1. LiYbTe2 (R-3m, No. 166): hybrid DFT (HSE06) elastic-constant Debye temperature TD 199.8 K
2. KRb5Cu2Br4 (C2/m, No. 12): hybrid DFT (HSE06) elastic-constant Debye temperature TD 131.4 K
3. SrY2Te4 (P2/m, No. 10): hybrid DFT (HSE06) elastic-constant Debye temperature TD 200.9 K
4. MgZn3S2Se2 (Pmm2, No. 25), using the CdZn3S2Se2 cell parameters: hybrid DFT (HSE06) elastic-constant Debye temperature TD 306.2 K
5. Zr2OsSi2 (C2/m, No. 12), using the Zr2FeSi2 cell parameters: DFT (r2SCAN) elastic-constant Debye temperature TD 479.8 K
6. TiNbSb (I4mm, No. 107): hybrid DFT (HSE06) elastic-constant Debye temperature TD 422.2 K
7. SrAsP2 (P-1, No. 2), using the BaAsP2 cell parameters: hybrid DFT (HSE06) elastic-constant Debye temperature TD 244.6 K
8. MgMnCoPt (F-43m, No. 216), using the MgMnRhPt cell parameters: DFT (r2SCAN) elastic-constant Debye temperature TD 310.2 K
9. CdHg3Zn4S8 (P3m1, No. 156): DFT-PBEsol elastic-constant Debye temperature TD 235.5 K
10. Au3Ag (I4/mmm, No. 139): vdW-DF elastic-constant Debye temperature TD 154.7 K
11. Cu2NiSn (P4/mmm, No. 123): optB88-vdW elastic-constant Debye temperature TD 299.0 K
12. TiPtGe (P21/m, No. 11): DFT (r2SCAN) elastic-constant Debye temperature TD 290.6 K
13. uranium antimonide (Pm-3m, No. 221): rVV10 elastic-constant Debye temperature TD 180.2 K
14. CsScTe2 (P63/mmc, No. 194): DFT-PBEsol elastic-constant Debye temperature TD 191.4 K
15. Cu2Ag (I4/mmm): DFT-PBEsol elastic-constant Debye temperature TD 286.1 K
16. K2BrI (P4/mmm): PBEsol+D3 elastic-constant Debye temperature TD 160.1 K
17. AlSc2InN4 (P2/m, No. 10): DFT-PBEsol elastic-constant Debye temperature TD 724.5 K
18. Ga4N3P (Amm2, No. 38): DFT (r2SCAN) elastic-constant Debye temperature TD 546.8 K
19. NaTl2TaSe4 (I-42m): GAM elastic-constant Debye temperature TD 99.36 K
20. BaSrCuO2F2 (Cmcm, No. 63): DFT (r2SCAN) elastic-constant Debye temperature TD 373.2 K
21. SrScS2 (R-3m, No. 166): HSE12s elastic-constant Debye temperature TD 439.9 K
22. chromium dinitride (P-6m2, No. 187): DFT-PBEsol elastic-constant Debye temperature TD 1114 K
23. MnIrCoGe (F-43m, No. 216): DFT (r2SCAN) elastic-constant Debye temperature TD 362.3 K
24. Ta2ZnC (R-3m, No. 166), using the Mo2ZnC cell parameters: DFT (r2SCAN) elastic-constant Debye temperature TD 415.8 K
25. Al2SSe2 (Cc, No. 9), using the Ga2SSe2 cell parameters: DFT-PBEsol elastic-constant Debye temperature TD 291.9 K
26. Li4TiS4 (I-42m, No. 121): DFT (r2SCAN) elastic-constant Debye temperature TD 344.6 K
27. KIrS2 (R-3m, No. 166): DFT (r2SCAN) elastic-constant Debye temperature TD 329.4 K
28. Si (P43212): DFT-PBEsol elastic-constant Debye temperature TD 603.1 K; vs experiment: Si (Fd-3m): Debye temperature 640 K
29. NpS (Fm-3m): DFT (LDA) elastic-constant Debye temperature TD 274.4 K
30. K3LuH2F4 (C2/m, No. 12): DFT-PBEsol elastic-constant Debye temperature TD 243.4 K
31. Li2MgCdSb2 (P-4m2): DFT (LDA) elastic-constant Debye temperature TD 277.4 K
32. Mg2HfTiN4 (P-1, No. 2), P-1 ordered phase: PET-OMAD-S (machine-learned potential) elastic-constant Debye temperature TD 701.4 K